InGaPSb in P3m1; PBEsol; unit-cell parameter a: 4.199 Å; c-axis lattice parameter: 7.067 Å; crystallographic density Dx: 5.191 g/cm^3; ⟨dNN⟩: 2.550 Å; minimum atomic pair distance r_min: 2.503 Å
full-Heusler GaCo2Fe, substitutional Hg on the Ga site, 1 of 8 replaced; PBEsol; unit-cell parameter a: 5.669 Å; mean distance between the dopant and its 8 nearest neighbours: 2.546 Å; volumetric strain based on volume per atom: 1.703 %
Fe8Mo3Sc in P3m1; r2SCAN (remark: doubtful); unit-cell parameter a: 4.843 Å; c-axis lattice parameter: 7.885 Å
In3Te2 in R-3m; PBEsol; unit-cell parameter a: 4.318 Å; c-axis lattice parameter: 27.57 Å; crystallographic density Dx: 6.711 g/cm^3; ⟨dNN⟩: 3.053 Å; minimum atomic pair distance r_min: 3.031 Å
HfTi9Ge6 in P312, Al substituting for Ge, 1 in 12; r2SCAN; unit-cell parameter a: 7.609 Å; c-axis lattice parameter: 5.271 Å; mean distance between the dopant and its 11 nearest neighbours: 2.791 Å; volumetric strain based on volume per atom: 0.385 %
V4N3 in I4/mmm, Fe substituting for V (5-fold site), 1 in 20; r2SCAN (remark: doubtful); unit-cell parameter a: 4.075 Å; c-axis lattice parameter: 7.982 Å; mean distance between the dopant and its 5 nearest neighbours: 2.134 Å; volumetric strain based on volume per atom: 0.951 %
Pb7S4Se3 in Cm; r2SCAN; unit-cell parameter a: 7.420 Å; b-axis lattice constant: 4.285 Å; c-axis lattice parameter: 24.61 Å
InGa6N7 in R3; r2SCAN; unit-cell parameter a: 8.555 Å; c-axis lattice parameter: 7.929 Å
Sn2GeSi3N8 in R3m, Zr substituting for Sn (6-fold site), 1 in 4; r2SCAN; unit-cell parameter a: 5.811 Å; c-axis lattice parameter: 14.65 Å; mean distance between the dopant and its 6 nearest neighbours: 2.131 Å; volumetric strain based on volume per atom: 0.725 %
metacinnabar (HgS), substitutional vanadium on the Hg site, 1 of 27 replaced; r2SCAN; unit-cell parameter a: 5.920 Å; mean distance between the dopant and its 4 nearest neighbours: 2.335 Å; volumetric strain based on volume per atom: -0.490 %
LaPS in Pnma; r2SCAN; unit-cell parameter a: 5.733 Å; b-axis lattice constant: 5.625 Å; c-axis lattice parameter: 17.34 Å; crystallographic density Dx: 4.798 g/cm^3; ⟨dNN⟩: 2.671 Å; average bond length from S to its 5 closest atoms: 2.941 Å
MnSe in R-3m, Sb substituting for Se (site 1 of 2), 1 in 12; PBEsol (remark: not the ground state); unit-cell parameter a: 3.742 Å; c-axis lattice parameter: 26.42 Å; mean distance between the dopant and its 6 nearest neighbours: 2.716 Å; volumetric strain based on volume per atom: 1.282 %